Computed values

the transition state of the gas-phase reaction HfI4 + Si(OCH3)(OSiH3)3 → Hf(CH3O)I3 + SiI(OSiH3)3, singlet path; second reactant: a molecular model of a methoxy group; surface modeled: silica; ωB97X-D3(BJ) (remark: another of the model's groups binds in the highest saddle, which may lie too low); magnitude of the imaginary wavenumber 73 1/cm; r(Hf–O) for the extra bond linking the two reactants 2.26 angstrom; Mayer bond order of the additional Hf–O bond between the two reactants 0.36; total Hirshfeld charge of the reactant 1 fragment -0.05 e